Calculated properties

formula; space group; system; theory; remark; energy of formation [eV]
tetragonal Co₂GeMn; P4/mmm; Ge_Co⁰ defect, 32-atom supercell, referenced to the pure elements; PBEsol; -; 1.52
MgCd4Se2Te3; Cm; neutral Cd vacancy (next to 3 Se and 1 Te), 30-atom cell, from the pure elements; r²SCAN; -; 3.69
rhombohedral I₆InNa₂Y; R3; V_Na⁰ defect (site 2 of 2), 30-atom supercell, referenced to the pure elements; LDA; doubtful: it includes the strain energy of another functional's geometry; 2.91
Sc8PTe3S3; R-3m; neutral N interstitial, 30-atom cell, from the pure elements; PBEsol; -; -1.71
tetragonal In₂Se₅; I4/m; V_In⁰ defect, 28-site supercell, μ_In at the In-rich limit; AM05; doubtful: it includes the strain energy of another functional's geometry; 3.74
MgZnGe3O8; Cm; neutral Mg interstitial, 26-atom cell, from the pure elements; r²SCAN; doubtful: a reported test of magnetic order or of stability may not show what is said of it; 0.70
Hf2WIrO8; Cmm2; neutral Hf vacancy (site 2 of 2), 24-atom cell, from the pure elements; r²SCAN; doubtful; 8.09
Ba8Rh3Ag; R-3m; neutral Ba vacancy (next to 3 Rh), 24-atom cell, from the pure elements; HSE06; doubtful: it includes the strain energy of another functional's geometry; 2.72
rhombohedral CSV₂; R3̄m; v_C⁰ defect, 28-atom supercell, referenced to the pure elements; PBEsol; -; 2.32
Ge4Si; I41/amd; neutral Ge vacancy (next to 4 Ge), 50-atom cell, Si-rich; r2SCAN+rVV10; doubtful; 3.03
rhombohedral Ga₂In₂STe₃; R3m; V_Te⁰ defect (next to 6 In), 32-atom supercell, referenced to the pure elements; HSE06; doubtful: it includes the strain energy of another functional's geometry; 1.54
trigonal Mo₂S₈TiW; P3m1; W_Mo⁰ defect (site 2 of 2), 36-atom supercell, referenced to the pure elements; r2SCAN+D3(BJ); -; 0.18